First-principles data

Formula, Space group, System, Functional, Remark, Result
monoclinic Mg2CdZnO4, C2/m, "+2% biaxial strain in the (100) plane, other dimensions held", DFT-r2SCAN, -, "strain-induced change in total energy 9.750 meV/atom; average in-plane normal stress (+ tensile, − compressive) 7.088 GPa"
cubic Si7C, P-43m, "+3% uniaxial strain along [001], other dimensions held", PET-OMAD-S (machine-learned potential), -, strain-induced change in total energy 8.003 meV/atom; uniaxial normal stress (compression negative) 4.929 GPa
MgZnSi2O6, R3, "-3.6% uniaxial strain along [11-20], other dimensions held", rigid-ion Morse (force field), -, strain-induced change in total energy 15.33 meV/atom; uniaxial normal stress (compression negative) -15.59 GPa
cubic RbSrLaTeO6, F-43m, "+1.6% biaxial strain in the (111) plane, other dimensions held", DFT-PBE, "doubtful: the cells may differ in a second way, such as a distortion that only some of them made, so their differences needn't come from the stated change", "strain-induced change in total energy 1.305 meV/atom; average in-plane normal stress (+ tensile, − compressive) 2.508 GPa"
AlBNAs, P-6m2, "+1% biaxial strain in the (0001) plane, other dimensions held", PET-OMat-S+D3(BJ) (machine-learned potential), -, "strain-induced change in total energy 4.903 meV/atom; average in-plane normal stress (+ tensile, − compressive) 4.984 GPa"
orthorhombic HfGeSi2O8, Imm2, +1% biaxial strain in the (001) plane, PET-MAD-S 1.6+D3(BJ) (machine-learned potential), -, "strain-induced change in total energy 2.406 meV/atom; average in-plane normal stress (+ tensile, − compressive) 4.057 GPa"
InGa3Al2N6, Cm, +1% biaxial strain in the (001) plane, PET-OMat-S+D3(BJ) (machine-learned potential), -, "strain-induced change in total energy 2.369 meV/atom; average in-plane normal stress (+ tensile, − compressive) 3.162 GPa"
TlSe-type InGaSe2, I4/mcm, +0.75% biaxial strain in the (110) plane, DFT-PBEsol, -, "strain-induced change in total energy 0.545 meV/atom; average in-plane normal stress (+ tensile, − compressive) 0.529 GPa"